Relaxed structures from a DFT study of a Ga dangling bond (backed by three As) near the interface of HfO2 on GaAs(110)

They can include metastable forms and reference structures, such as a clean host or a free molecule. Learned potentials proposed many of the starting structures, and made any amorphous part.

A reaction's end (As48Ga48H4Hf39O78), relaxed in HSE06:
217
Lattice="11.3358 0 0 0 12.0234 0 -0.0142 0.5917 27.5038" pbc="T T T"
As 7.053 0.11 0.001
Ga 8.212 2.269 0.112
As 1.254 0.105 0.304
As 6.902 4.372 0.286
Ga 2.841 2.044 0.436
As 1.335 4.036 0.439
Ga 8.697 10.372 0.481
Ga 8.51 6.16 0.636
Ga 2.663 10.152 0.575
As 1.294 8.077 0.721
As 7.34 8.313 0.654
Ga 2.635 6.026 0.799
Ga 5.856 0.185 2.204
As 9.819 2.177 2.194
Ga 0.024 0.23 2.404
As 4.308 2.116 2.417
Ga 5.667 4.173 2.416
As 4.316 10.242 2.375
Ga 11.317 4.084 2.463
As 4.328 6.208 2.504
Ga 5.707 8.24 2.51
As 9.961 6.138 2.567
As 9.966 10.251 2.554
Ga 11.259 8.201 2.706
Ga 8.526 2.158 4.308
As 1.441 0.213 4.427
As 7.089 0.17 4.354
Ga 2.929 2.16 4.447
As 7.09 4.149 4.423
As 1.475 4.152 4.411
Ga 2.879 10.241 4.408
Ga 2.867 6.186 4.489
Ga 8.483 6.156 4.512
As 7.114 8.197 4.503
Ga 8.508 10.222 4.508
As 1.48 8.209 4.557
As 9.94 2.183 6.342
Ga 5.7 0.174 6.378
Ga 0.042 4.177 6.403
As 4.265 10.209 6.437
Ga 0.035 0.191 6.456
As 4.287 2.17 6.476
Ga 5.697 4.172 6.45
As 4.293 6.184 6.486
As 9.95 6.181 6.472
Ga 0.032 8.194 6.536
Ga 5.687 8.207 6.489
As 9.961 10.201 6.486
Ga 8.523 2.182 8.356
As 1.473 4.193 8.39
As 7.128 12.183 8.369
As 1.428 0.185 8.49
Ga 2.86 2.17 8.474
As 7.105 4.183 8.456
Ga 2.888 6.195 8.502
Ga 8.523 6.194 8.471
As 1.467 8.186 8.518
As 7.106 8.206 8.489
Ga 2.856 10.216 8.462
Ga 8.559 10.186 8.498
As 9.982 2.2 10.335
Ga 0.057 4.198 10.363
Ga 5.699 12.195 10.354
As 4.257 2.155 10.487
Ga 5.647 4.177 10.451
As 4.296 6.22 10.522
As 9.94 6.18 10.468
Ga 0.073 8.143 10.537
Ga 5.696 8.254 10.51
As 4.224 10.222 10.487
As 10.029 10.168 10.49
Ga 0.044 12.216 10.544
As 7.301 12.189 12.22
Ga 8.515 2.289 12.262
As 1.52 4.143 12.32
As 7.06 4.213 12.44
Ga 8.388 6.271 12.375
Ga 8.591 10.108 12.455
Ga 2.775 10.205 12.52
Ga 2.918 2.107 12.578
Ga 2.951 6.116 12.595
As 1.473 8.114 12.581
As 7.011 8.263 12.554
As 1.372 12.215 12.648
Ga 5.669 12.081 13.928
As 10.048 2.36 14.215
Ga 0.031 4.527 14.163
H 5.33 6.973 14.263
As 9.69 6.244 14.422
Ga 11.19 8.204 14.428
Ga 5.722 4.056 14.507
As 4.16 10.236 14.462
As 4.351 2.03 14.562
Ga 11.126 12.233 14.634
As 4.245 6.004 14.737
As 9.793 10.195 14.671
Ga 6.277 8.827 15.096
H 8.999 2.408 15.309
O 1.235 5.148 15.392
O 6.497 11.652 15.594
O 7.019 4.118 15.961
O 0.404 8.048 16.331
O 0.066 0.739 16.525
Hf 4.338 11.952 16.608
Hf 8.323 5.618 16.736
Hf 1.543 6.295 16.86
O 8.662 7.893 17.214
O 9.043 3.822 17.323
Hf 10.226 9.081 17.334
O 5.858 1.207 17.44
O 6.519 6.311 17.416
Hf 7.21 11.615 17.398
O 3.058 1.22 17.463
O 2.715 10.779 17.493
Hf 10.375 2.338 17.649
Hf 6.917 2.874 17.628
O 3.228 7.501 17.623
O 8.523 1.317 17.713
O 2.88 4.939 17.709
O 5.347 10.546 17.788
O 8.964 10.67 17.816
O 5.082 3.796 17.862
O 0.195 5.54 18.031
Hf 4.632 5.949 18.015
Hf 1.285 12.218 18.067
O 1.066 2.486 18.212
Hf 3.194 3.041 18.389
Hf 3.687 9.317 18.474
O 8.699 5.962 18.742
O 0.042 10.442 18.685
Hf 7.405 7.578 18.918
O 10.808 0.959 19.141
O 10.629 7.95 19.058
O 5.262 7.754 19.227
O 7.247 11.802 19.501
Hf 10.53 5.94 19.645
Hf 9.319 11.718 19.597
O 7.143 3.226 19.669
O 10.408 3.483 19.686
O 2.14 9.087 19.862
O 7.656 9.283 19.865
O 1.926 0.7 19.99
O 4.327 2.157 20.045
O 4.904 5.239 19.986
O 2.238 3.769 20.053
O 4.196 10.361 20.219
Hf 0.708 2.428 20.44
Hf 0.148 9.172 20.376
Hf 6.266 10.488 20.652
O 7.236 6.834 20.825
Hf 8.764 3.404 20.935
O 8.93 1.265 20.981
Hf 5.516 3.462 20.974
O 0.655 6.379 21.043
O 10.106 10.612 21.086
Hf 3.48 0.603 21.249
O 9.386 5.3 21.228
Hf 5.25 6.81 21.257
O 3.279 7.074 21.45
Hf 2.256 5.17 21.57
O 5.41 12.114 21.614
O 10.044 8.059 21.686
Hf 3.111 9.169 21.742
O 5.276 8.832 21.881
O 0.155 1.296 22.09
O 0.893 3.698 22.122
O 7.205 4.339 22.12
O 4.097 4.281 22.25
O 1.13 8.922 22.229
O 7.513 10.849 22.345
O 2.885 1.874 22.597
Hf 8.159 6.268 22.582
O 3.044 11.068 22.563
O 5.918 2.322 22.716
Hf 9.187 9.586 22.746
Hf 9.662 0.909 22.874
O 9.305 2.999 22.859
Hf 0.186 7.253 23.063
O 5.865 6.516 23.18
O 7.735 8.273 23.337
O 1.766 5.904 23.384
Hf 6.248 12.277 23.406
O 9.973 6.065 23.619
Hf 0.947 2.415 23.75
O 10.019 11.152 23.802
Hf 5.795 8.655 23.913
O 3.522 8.846 23.947
O 7.9 1.143 24.044
Hf 4.215 3.043 23.97
Hf 7.586 3.187 24.015
O 10.247 8.607 24.185
O 5.528 10.609 24.303
O 4.582 0.954 24.487
O 7.799 5.326 24.481
O 10.712 1.451 24.616
Hf 3.409 11.378 24.556
O 1.712 12.438 24.669
O 2.415 3.225 24.841
O 3.997 5.045 24.789
O 0.173 4.239 24.903
O 5.91 3.542 25.018
Hf 5.806 5.688 25.198
O 0.875 7.286 25.168
Hf 2.022 5.257 25.291
O 0.95 9.876 25.338
Hf 9.804 5.096 25.376
Hf 11.299 11.673 25.402
O 5.684 7.627 25.559
Hf 2.541 8.543 25.674
O 8.806 3.381 25.786
Hf 10.729 8.577 26.087
O 3.41 10.317 26.311
O 3.103 6.773 26.419
O 9.736 6.785 26.57
O 10.008 10.433 26.601
H 3.89 2.613 26.786
H 6.426 8.85 26.962
